Relaxed structures from a DFT study of Ag at the coincidence interface of Ru(0001) with Ta-terminated WC-type TaN(0001)

They can include metastable forms and reference structures, such as a clean host or a free molecule. Learned potentials proposed many of the starting structures, and made any amorphous part.

A slab (AgN39Ru96Ta52), relaxed in r2SCAN with the first 42 atoms held:
188
Lattice="10.8172 0 0 -5.4086 9.368 0 0 0 34.49" pbc="T T F"
N 2.883 0.714 13.628
N 8.751 2.142 13.628
N 0.848 2.871 13.631
N 4.58 6.51 13.628
N -3.352 7.194 13.631
N 2.492 8.67 13.631
N 5.404 9.367 13.605
N 5.805 1.44 13.663
N 3.747 3.616 13.663
N 6.661 4.31 13.663
N -1.231 5.018 13.668
N 1.672 5.795 13.668
N -0.453 7.921 13.668
Ta 4.495 0.215 15.116
Ta 7.492 1 15.118
Ta -0.374 1.65 15.082
Ta 2.523 2.375 15.118
Ta 5.404 3.122 15.115
Ta 8.376 3.787 15.116
Ta 0.52 4.523 15.118
Ta 3.342 5.363 15.116
Ta 6.198 5.991 15.118
Ta -1.757 6.651 15.118
Ta 1.225 7.56 15.118
Ta 4.16 8.221 15.082
Ta -3.798 8.863 15.082
Ru 4.09 2.314 17.349
Ru 6.762 2.387 17.349
Ru 5.362 4.665 17.349
Ru 2.726 0.024 17.378
Ru 1.235 2.34 17.374
Ru 9.427 2.351 17.378
Ru 2.607 4.584 17.386
Ru -2.748 4.813 17.386
Ru 4.06 6.991 17.378
Ru -4.005 7.124 17.374
Ru 0.128 9.337 17.386
Ru 2.757 9.27 17.374
Ru 5.404 9.367 17.368
Ru -0.106 4.707 17.526
Ru 1.378 6.925 17.526
Ru -1.285 7.102 17.526
Ag -0.004 6.248 4.319
Ta 4.569 0.253 6.498
Ta 7.482 0.961 6.508
Ta -0.418 1.683 6.502
Ta 2.494 2.404 6.508
Ta 5.404 3.122 6.508
Ta 8.307 3.833 6.498
Ta 0.422 4.532 6.501
Ta 3.337 5.28 6.498
Ta 6.238 6.002 6.508
Ta -1.7 6.732 6.501
Ta 1.267 7.47 6.502
Ta 4.154 8.166 6.503
Ta -3.747 8.884 6.502
N 10.813 -0.001 7.965
N 2.908 0.723 7.967
N 5.819 1.443 7.971
N 8.73 2.16 7.967
N 0.831 2.875 7.97
N 3.743 3.603 7.971
N 6.652 4.32 7.971
N -1.257 5.038 7.961
N 1.667 5.764 7.961
N 4.575 6.484 7.967
N -3.34 7.207 7.97
N -0.423 7.933 7.961
N 2.497 8.653 7.97
Ta 4.571 0.239 9.364
Ta 7.483 0.961 9.365
Ta -0.42 1.681 9.358
Ta 2.494 2.403 9.365
Ta 5.405 3.122 9.37
Ta 8.319 3.842 9.364
Ta 0.413 4.566 9.362
Ta 3.324 5.286 9.364
Ta 6.237 6.002 9.365
Ta -1.667 6.723 9.362
Ta 1.241 7.446 9.363
Ta 4.156 8.166 9.358
Ta -3.748 8.887 9.358
N 10.813 -0.001 10.787
N 2.908 0.721 10.798
N 5.816 1.44 10.807
N 8.732 2.161 10.798
N 0.831 2.887 10.799
N 3.742 3.606 10.807
N 6.655 4.32 10.807
N -1.249 5.042 10.804
N 1.66 5.768 10.804
N 4.573 6.484 10.798
N -3.329 7.2 10.799
N -0.423 7.924 10.804
N 2.486 8.647 10.799
Ta 4.564 0.237 12.24
Ta 7.479 0.96 12.237
Ta -0.416 1.681 12.222
Ta 2.495 2.407 12.237
Ta 5.404 3.122 12.246
Ta 8.324 3.837 12.24
Ta 0.42 4.567 12.244
Ta 3.326 5.293 12.24
Ta 6.24 6 12.237
Ta -1.669 6.717 12.244
Ta 1.237 7.451 12.244
Ta 4.154 8.169 12.222
Ta -3.75 8.883 12.222
Ru 1.349 0.782 19.501
Ru 4.093 0.776 19.525
Ru 6.779 0.801 19.535
Ru 9.456 0.782 19.501
Ru -0.031 3.121 19.549
Ru 2.703 3.091 19.536
Ru 5.402 3.123 19.513
Ru 8.089 3.162 19.525
Ru 4.024 5.43 19.526
Ru 6.725 5.476 19.535
Ru -2.7 7.829 19.548
Ru 2.712 7.787 19.548
Ru 5.402 7.803 19.501
Ru 1.34 5.42 19.598
Ru -1.394 5.492 19.597
Ru 0.035 7.823 19.597
Ru 2.701 0.01 21.641
Ru 8.116 0.001 21.64
Ru 10.811 -0.001 21.621
Ru 1.342 2.332 21.64
Ru 4.055 2.337 21.641
Ru 6.755 2.347 21.641
Ru 9.448 2.339 21.641
Ru 5.396 4.681 21.641
Ru 4.058 7.017 21.641
Ru 6.749 7.034 21.64
Ru 5.415 0.015 21.653
Ru -0.019 4.677 21.678
Ru 2.705 4.664 21.653
Ru 8.086 4.686 21.653
Ru -1.358 7.04 21.678
Ru 1.358 7.018 21.677
Ru 1.342 0.779 23.799
Ru 4.05 0.78 23.805
Ru 6.757 0.783 23.807
Ru 9.46 0.781 23.799
Ru -0.01 3.118 23.803
Ru 2.695 3.119 23.807
Ru 5.4 3.123 23.796
Ru 8.105 3.126 23.805
Ru -1.365 5.465 23.807
Ru 1.346 5.461 23.807
Ru 4.046 5.464 23.805
Ru 6.749 5.468 23.807
Ru -2.716 7.811 23.802
Ru -0.006 7.811 23.807
Ru 2.701 7.809 23.803
Ru 5.399 7.81 23.799
Ru 2.695 0.002 25.943
Ru 5.399 0.002 25.943
Ru 8.106 -0.001 25.941
Ru 10.808 0 25.943
Ru 1.341 2.341 25.941
Ru 4.049 2.344 25.942
Ru 6.75 2.343 25.942
Ru 9.455 2.341 25.943
Ru -0.009 4.683 25.946
Ru 2.697 4.684 25.943
Ru 5.4 4.683 25.942
Ru 8.102 4.683 25.943
Ru -1.362 7.028 25.946
Ru 1.345 7.026 25.946
Ru 4.049 7.027 25.943
Ru 6.751 7.029 25.941
Ru 1.345 0.782 27.987
Ru 4.051 0.785 27.989
Ru 6.752 0.781 27.989
Ru 9.456 0.781 27.987
Ru -0.01 3.124 27.986
Ru 2.696 3.125 27.989
Ru 5.4 3.124 27.99
Ru 8.101 3.123 27.989
Ru -1.362 5.466 27.986
Ru 1.344 5.463 27.986
Ru 4.05 5.462 27.988
Ru 6.754 5.465 27.99
Ru -2.712 7.809 27.987
Ru -0.006 7.809 27.986
Ru 2.697 7.806 27.986
Ru 5.402 7.806 27.988

A slab (AgN39Ru95Ta52), relaxed in r2SCAN with the first 42 atoms held:
187
Lattice="10.8172 0 0 -5.4086 9.368 0 0 0 34.49" pbc="T T F"
N 2.883 0.714 13.628
N 8.751 2.142 13.628
N 0.848 2.871 13.631
N 4.58 6.51 13.628
N -3.352 7.194 13.631
N 2.492 8.67 13.631
N 5.404 9.367 13.605
N 5.805 1.44 13.663
N 3.747 3.616 13.663
N 6.661 4.31 13.663
N -1.231 5.018 13.668
N 1.672 5.795 13.668
N -0.453 7.921 13.668
Ta 4.495 0.215 15.116
Ta 7.492 1 15.118
Ta -0.374 1.65 15.082
Ta 2.523 2.375 15.118
Ta 5.404 3.122 15.115
Ta 8.376 3.787 15.116
Ta 0.52 4.523 15.118
Ta 3.342 5.363 15.116
Ta 6.198 5.991 15.118
Ta -1.757 6.651 15.118
Ta 1.225 7.56 15.118
Ta 4.16 8.221 15.082
Ta -3.798 8.863 15.082
Ru 4.09 2.314 17.349
Ru 6.762 2.387 17.349
Ru 5.362 4.665 17.349
Ru 2.726 0.024 17.378
Ru 1.235 2.34 17.374
Ru 9.427 2.351 17.378
Ru 2.607 4.584 17.386
Ru -2.748 4.813 17.386
Ru 4.06 6.991 17.378
Ru -4.005 7.124 17.374
Ru 0.128 9.337 17.386
Ru 2.757 9.27 17.374
Ru 5.404 9.367 17.368
Ru -0.106 4.707 17.526
Ru 1.378 6.925 17.526
Ru -1.285 7.102 17.526
Ta 4.573 0.239 6.505
Ta 7.483 0.96 6.504
Ta -0.42 1.682 6.5
Ta 2.493 2.402 6.504
Ta 5.405 3.122 6.507
Ta 8.317 3.843 6.505
Ta 0.412 4.564 6.506
Ta 3.324 5.283 6.505
Ta 6.237 6.003 6.504
Ta -1.667 6.724 6.506
Ta 1.243 7.445 6.506
Ta 4.156 8.165 6.5
Ta -3.747 8.886 6.5
N 10.813 -0.001 7.963
N 2.909 0.721 7.968
N 5.819 1.441 7.972
N 8.732 2.162 7.968
N 0.829 2.884 7.968
N 3.742 3.603 7.972
N 6.653 4.322 7.972
N -1.252 5.043 7.972
N 1.66 5.765 7.972
N 4.573 6.484 7.968
N -3.332 7.203 7.968
N -0.421 7.926 7.972
N 2.49 8.647 7.968
Ta 4.571 0.24 9.365
Ta 7.483 0.96 9.362
Ta -0.419 1.681 9.356
Ta 2.493 2.403 9.362
Ta 5.404 3.122 9.367
Ta 8.318 3.841 9.365
Ta 0.413 4.564 9.366
Ta 3.325 5.285 9.365
Ta 6.238 6.003 9.362
Ta -1.668 6.723 9.366
Ta 1.242 7.446 9.366
Ta 4.156 8.167 9.356
Ta -3.748 8.886 9.356
N 10.813 -0.001 10.786
N 2.908 0.721 10.797
N 5.816 1.44 10.807
N 8.732 2.16 10.797
N 0.832 2.886 10.798
N 3.742 3.606 10.806
N 6.655 4.32 10.806
N -1.249 5.042 10.807
N 1.66 5.768 10.807
N 4.574 6.484 10.797
N -3.33 7.2 10.798
N -0.423 7.924 10.807
N 2.486 8.648 10.798
Ta 4.564 0.237 12.241
Ta 7.479 0.96 12.236
Ta -0.416 1.681 12.221
Ta 2.495 2.406 12.236
Ta 5.404 3.122 12.245
Ta 8.323 3.837 12.241
Ta 0.42 4.567 12.245
Ta 3.326 5.293 12.241
Ta 6.24 6 12.236
Ta -1.669 6.717 12.245
Ta 1.237 7.451 12.246
Ta 4.154 8.169 12.221
Ta -3.75 8.883 12.221
Ru 1.349 0.783 19.5
Ru 4.093 0.776 19.522
Ru 6.779 0.801 19.534
Ru 9.455 0.782 19.5
Ru -0.03 3.122 19.548
Ru 2.703 3.091 19.534
Ru 5.402 3.123 19.527
Ru 8.088 3.162 19.522
Ru 4.024 5.43 19.522
Ru 6.725 5.476 19.534
Ru -2.7 7.828 19.548
Ru 2.711 7.787 19.548
Ru 5.402 7.802 19.5
Ru 1.341 5.42 19.6
Ru -1.396 5.491 19.599
Ru 0.034 7.825 19.599
Ru 2.702 0.009 21.638
Ru 8.114 0 21.638
Ru 10.811 -0.001 21.619
Ru 1.342 2.334 21.638
Ru 4.055 2.337 21.642
Ru 6.755 2.349 21.642
Ru 9.447 2.341 21.638
Ru 5.395 4.681 21.641
Ru 4.056 7.016 21.638
Ru 6.75 7.033 21.637
Ru 5.415 0.016 21.665
Ru -0.019 4.678 21.677
Ru 2.705 4.664 21.666
Ru 8.086 4.686 21.665
Ru -1.358 7.04 21.677
Ru 1.357 7.018 21.676
Ru 1.344 0.779 23.793
Ru 4.047 0.783 23.804
Ru 6.759 0.786 23.808
Ru 9.458 0.783 23.794
Ru -0.01 3.119 23.796
Ru 2.696 3.114 23.807
Ru 5.4 3.124 23.809
Ru 8.103 3.122 23.805
Ru -1.369 5.463 23.81
Ru 1.349 5.46 23.811
Ru 4.049 5.465 23.805
Ru 6.744 5.47 23.807
Ru -2.716 7.811 23.796
Ru -0.007 7.815 23.81
Ru 2.7 7.808 23.796
Ru 5.398 7.808 23.793
Ru 10.807 0 25.924
Ru 1.333 2.339 25.936
Ru 9.462 2.341 25.936
Ru 4.064 2.354 25.924
Ru 6.733 2.351 25.925
Ru -0.01 4.685 25.939
Ru 5.4 4.664 25.924
Ru -4.063 7.036 25.935
Ru -1.361 7.026 25.939
Ru 1.343 7.026 25.939
Ru 4.045 7.033 25.938
Ru -2.719 9.364 25.937
Ru 2.701 9.361 25.936
Ru 5.399 0.01 25.952
Ru 2.703 4.679 25.953
Ru 8.094 4.68 25.952
Ru 4.011 0.732 27.988
Ru 6.788 0.73 27.989
Ru 1.34 0.779 27.977
Ru 9.457 0.782 27.976
Ru -0.011 3.126 27.975
Ru 2.632 3.117 27.989
Ru 8.165 3.116 27.988
Ru -1.367 5.464 27.989
Ru 1.346 5.46 27.988
Ru 4.023 5.521 27.989
Ru 6.775 5.524 27.989
Ru -2.709 7.808 27.976
Ru -0.009 7.813 27.988
Ru 2.694 7.804 27.976
Ru 5.402 7.809 27.977
Ag 5.4 3.124 28.412

A slab (AgN39Ru95Ta52), relaxed in r2SCAN with the first 42 atoms held:
187
Lattice="10.8172 0 0 -5.4086 9.368 0 0 0 34.49" pbc="T T F"
N 2.883 0.714 13.628
N 8.751 2.142 13.628
N 0.848 2.871 13.631
N 4.58 6.51 13.628
N -3.352 7.194 13.631
N 2.492 8.67 13.631
N 5.404 9.367 13.605
N 5.805 1.44 13.663
N 3.747 3.616 13.663
N 6.661 4.31 13.663
N -1.231 5.018 13.668
N 1.672 5.795 13.668
N -0.453 7.921 13.668
Ta 4.495 0.215 15.116
Ta 7.492 1 15.118
Ta -0.374 1.65 15.082
Ta 2.523 2.375 15.118
Ta 5.404 3.122 15.115
Ta 8.376 3.787 15.116
Ta 0.52 4.523 15.118
Ta 3.342 5.363 15.116
Ta 6.198 5.991 15.118
Ta -1.757 6.651 15.118
Ta 1.225 7.56 15.118
Ta 4.16 8.221 15.082
Ta -3.798 8.863 15.082
Ru 4.09 2.314 17.349
Ru 6.762 2.387 17.349
Ru 5.362 4.665 17.349
Ru 2.726 0.024 17.378
Ru 1.235 2.34 17.374
Ru 9.427 2.351 17.378
Ru 2.607 4.584 17.386
Ru -2.748 4.813 17.386
Ru 4.06 6.991 17.378
Ru -4.005 7.124 17.374
Ru 0.128 9.337 17.386
Ru 2.757 9.27 17.374
Ru 5.404 9.367 17.368
Ru -0.106 4.707 17.526
Ru 1.378 6.925 17.526
Ru -1.285 7.102 17.526
Ag 5.403 9.367 4.359
Ta 4.575 0.237 6.508
Ta 7.48 0.959 6.497
Ta -0.435 1.732 6.499
Ta 2.494 2.405 6.497
Ta 5.404 3.121 6.505
Ta 8.317 3.845 6.508
Ta 0.408 4.564 6.508
Ta 3.321 5.282 6.508
Ta 6.239 5.999 6.497
Ta -1.666 6.727 6.508
Ta 1.244 7.442 6.508
Ta 4.119 8.128 6.499
Ta -3.697 8.872 6.499
N 10.813 -0.001 7.938
N 2.919 0.721 7.966
N 5.825 1.442 7.969
N 8.726 2.171 7.967
N 0.829 2.892 7.967
N 3.739 3.598 7.969
N 6.649 4.326 7.969
N -1.252 5.043 7.975
N 1.66 5.764 7.975
N 4.567 6.474 7.966
N -3.324 7.199 7.967
N -0.421 7.926 7.975
N 2.482 8.642 7.967
Ta 4.572 0.239 9.368
Ta 7.484 0.96 9.361
Ta -0.419 1.679 9.353
Ta 2.493 2.401 9.361
Ta 5.404 3.122 9.367
Ta 8.317 3.843 9.368
Ta 0.413 4.564 9.369
Ta 3.324 5.284 9.368
Ta 6.236 6.004 9.361
Ta -1.668 6.723 9.369
Ta 1.242 7.446 9.369
Ta 4.157 8.168 9.353
Ta -3.751 8.887 9.352
N 2.907 0.721 10.797
N 5.818 1.44 10.806
N 8.732 2.16 10.797
N 0.831 2.885 10.798
N 3.741 3.605 10.806
N 6.654 4.321 10.806
N -1.249 5.041 10.809
N 1.66 5.768 10.809
N 4.574 6.485 10.797
N -3.331 7.2 10.798
N -0.424 7.924 10.809
N 2.487 8.648 10.798
N 5.404 9.367 10.781
Ta 4.564 0.237 12.241
Ta 7.479 0.96 12.236
Ta -0.416 1.681 12.22
Ta 2.494 2.406 12.236
Ta 5.404 3.122 12.245
Ta 8.323 3.836 12.241
Ta 0.419 4.567 12.246
Ta 3.326 5.292 12.241
Ta 6.24 6 12.236
Ta -1.669 6.717 12.246
Ta 1.237 7.451 12.246
Ta 4.154 8.169 12.22
Ta -3.75 8.883 12.22
Ru 1.35 0.782 19.501
Ru 4.094 0.776 19.523
Ru 6.78 0.801 19.534
Ru 9.456 0.783 19.501
Ru -0.03 3.121 19.546
Ru 2.704 3.091 19.535
Ru 5.403 3.123 19.527
Ru 8.089 3.162 19.523
Ru 4.025 5.43 19.523
Ru 6.726 5.476 19.535
Ru -2.7 7.828 19.546
Ru 2.712 7.787 19.547
Ru 5.402 7.802 19.502
Ru 1.343 5.419 19.599
Ru -1.395 5.49 19.599
Ru 0.035 7.825 19.598
Ru 2.703 0.009 21.638
Ru 8.116 0 21.639
Ru 10.812 -0.001 21.619
Ru 1.342 2.333 21.638
Ru 4.056 2.336 21.64
Ru 6.757 2.348 21.64
Ru 9.449 2.34 21.638
Ru 5.396 4.682 21.64
Ru 4.057 7.017 21.638
Ru 6.751 7.034 21.638
Ru 5.417 0.015 21.664
Ru -0.018 4.677 21.676
Ru 2.707 4.664 21.665
Ru 8.088 4.686 21.665
Ru -1.357 7.04 21.676
Ru 1.358 7.018 21.675
Ru 1.348 0.78 23.795
Ru 4.05 0.787 23.803
Ru 6.76 0.79 23.806
Ru 9.458 0.784 23.797
Ru -0.008 3.12 23.794
Ru 2.702 3.113 23.806
Ru 5.402 3.124 23.804
Ru 8.101 3.121 23.803
Ru -1.364 5.464 23.807
Ru 1.35 5.46 23.808
Ru 4.055 5.462 23.803
Ru 6.743 5.466 23.805
Ru -2.713 7.811 23.794
Ru -0.004 7.813 23.807
Ru 2.702 7.808 23.794
Ru 5.4 7.805 23.795
Ru 5.402 0.008 25.942
Ru 10.81 0 25.913
Ru -1.351 2.34 25.938
Ru 1.334 2.338 25.937
Ru 4.088 2.365 25.949
Ru 6.715 2.363 25.949
Ru 5.404 4.639 25.949
Ru -0.007 4.688 25.942
Ru 2.705 4.679 25.943
Ru 8.098 4.681 25.942
Ru -4.06 7.038 25.936
Ru -1.354 7.024 25.941
Ru 1.343 7.023 25.942
Ru 4.048 7.035 25.939
Ru -2.717 9.363 25.938
Ru 2.706 9.359 25.938
Ru 1.337 0.774 27.974
Ru 4.014 0.766 27.962
Ru 6.792 0.765 27.963
Ru 9.469 0.776 27.975
Ru -0.008 3.124 27.972
Ru 2.664 3.097 27.963
Ru 8.137 3.097 27.961
Ru -1.352 5.471 27.991
Ru 1.338 5.466 27.991
Ru 4.058 5.505 27.962
Ru 6.75 5.508 27.963
Ru -2.707 7.808 27.972
Ru -0.006 7.798 27.991
Ru 2.698 7.804 27.972
Ru 5.405 7.818 27.974
